Simulation summary

Within DFT-PBE, NaAlSi2O6 jadeite (-0.75% isotropic strain within the (001) plane) is found to have a computed VBM–CBM gap of 5.3 eV.